Simulation summary

Formula	Method	Interface energy [J/m²]
ZrSi2 on Si(110)	r²SCAN	1.32